DFT results

When Cl at the Σ3 (110) twist grain boundary in bcc Mo (substituting for Mo, 4.75 solute atoms per nm²) is calculated with r2SCAN + Landauer transport (remark: this method missed its lab check on pure metals' clean boundaries; may not be converged), the specific resistance added to the clean boundary's is 0.366 fΩ m², the specific resistance is 1.13 fΩ m², the mean electron reflection probability is 56.6 % and the Landauer conductance per area is 0.5025 ×10¹⁵ S/m².
We ran LAK + Landauer transport on interstitial oxygen at an asymmetric 70° grain boundary in hexagonal close-packed ruthenium, boundary planes (10 $\bar{6}$ $\bar{4}$ 1)/(8 $\bar{6}$ $\bar{2}$ $\bar{9}$) (site ranked 26 of 137 from the most stable by a learned potential, 0.99 solute atoms per nm²) (remark: the same calculation in r2SCAN missed its lab check on pure metals' clean boundaries) and found that its specific resistance added to the clean boundary's is 0.111 fΩ m², its specific resistance is 0.876 fΩ m², its mean electron reflection probability (incident from the (10 -6 -4 1) grain) is 55.4 %, its mean electron reflection probability (incident from the (8 -6 -2 -9) grain) is 60.7 % and its Landauer conductance per area is 0.6626 ×10¹⁵ S/m².
When interstitial H at the Σ5(210)[001] STGB in CsCl-type RuAl (0.84 solute atoms per nm²) is calculated with LAK + Landauer transport (remark: the same calculation in r2SCAN missed its lab check on pure metals' clean boundaries; may not be converged), the specific resistance added to the clean boundary's is 0.15 fΩ m², the specific resistance is 2.10 fΩ m², the mean electron reflection probability is 73.6 % and the Landauer conductance per area is 0.3505 ×10¹⁵ S/m².
When C at the Σ17 (410)[001] symmetric tilt grain boundary in fcc Cu (interstitial, 1.26 solute atoms per nm²) is calculated with LAK + Landauer transport (remark: the same calculation in r2SCAN missed its lab check on pure metals' clean boundaries; may not be converged), the specific resistance added to the clean boundary's is 0.173 fΩ m², the specific resistance is 0.306 fΩ m², the mean electron reflection probability is 25.8 % and the Landauer conductance per area is 0.8412 ×10¹⁵ S/m².
We ran PBEsol + Landauer transport on Mg on the Si site at the Σ11 (113)[1$\bar{1}$0] symmetric tilt grain boundary of fluorite-structured CoSi$_2$ (2.13 solute atoms per nm²) (remark: the same calculation in r2SCAN missed its lab check on pure metals' clean boundaries; may not be converged) and found that its specific resistance added to the clean boundary's is -0.46 fΩ m², its specific resistance is 1.41 fΩ m², its mean electron reflection probability is 53.4 % and its Landauer conductance per area is 0.3774 ×10¹⁵ S/m².
We ran PBEsol with spin–orbit coupling + Landauer transport on Cl at the Σ7(321)[$\bar{1}$11] symmetric tilt GB in fcc Ir (substituting for Ir, 3.62 solute atoms per nm²) (remark: the same calculation in r2SCAN missed its lab check on pure metals' clean boundaries; the solute changed the boundary's structure; may not be converged) and found that its specific resistance added to the clean boundary's is 0.012 fΩ m², its specific resistance is 0.755 fΩ m², its mean electron reflection probability is 59.1 % and its Landauer conductance per area is 0.7822 ×10¹⁵ S/m².
We ran r2SCAN + Landauer transport on Ni at the Σ11 (113)[1$\bar{1}$0] symmetric tilt grain boundary in fcc Rh (substituting for Rh, 2.78 solute atoms per nm²) (remark: this method missed its lab check on pure metals' clean boundaries; what a magnetic solute adds depends strongly on the functional; the functionals differ on the solute's moment; may not be converged) and found that its specific resistance added to the clean boundary's is 0.049 fΩ m², its specific resistance is 0.243 fΩ m², its mean electron reflection probability is 36.5 % and its Landauer conductance per area is 1.499 ×10¹⁵ S/m².
When Al substituting for Ni at the Σ3 (111)[1-10] symmetric tilt grain boundary in CsCl-type NiAl (1.76 solute atoms per nm²) is calculated with LAK + Landauer transport (remark: the same calculation in r2SCAN missed its lab check on pure metals' clean boundaries; may not be converged), the specific resistance added to the clean boundary's is 0.065 fΩ m², the specific resistance is 0.783 fΩ m², the mean electron reflection probability is 45.8 % and the Landauer conductance per area is 0.5851 ×10¹⁵ S/m².
When O_i at the (131) twin boundary in TiSi$_2$ (C54) (1.37 solute atoms per nm², with a the shortest axis and c the longest) is calculated with PBEsol + Landauer transport (remark: the same calculation in r2SCAN missed its lab check on pure metals' clean boundaries; may not be converged), the specific resistance added to the clean boundary's is -0.13 fΩ m², the specific resistance is 1.79 fΩ m², the mean electron reflection probability is 52.7 % and the Landauer conductance per area is 0.2947 ×10¹⁵ S/m².
When substitutional Ag on Al sites at the Σ5 (210)[001] STGB in L1₂ Al$_3$Sc (2.68 solute atoms per nm²) is calculated with r2SCAN + Landauer transport (remark: this method missed its lab check on pure metals' clean boundaries; may not be converged), the specific resistance added to the clean boundary's is 0.77 fΩ m², the specific resistance is 2.30 fΩ m², the mean electron reflection probability is 57.0 % and the Landauer conductance per area is 0.2476 ×10¹⁵ S/m².
We ran r2SCAN + Landauer transport on the B-decorated Σ7(321)/[$\bar{1}$11] STGB in bcc-W (interstitial, 1.06 solute atoms per nm²) (remark: this method missed its lab check on pure metals' clean boundaries; may not be converged) and found that its specific resistance added to the clean boundary's is 0 fΩ m², its specific resistance is 1.18 fΩ m², its mean electron reflection probability is 49.5 % and its Landauer conductance per area is 0.4200 ×10¹⁵ S/m².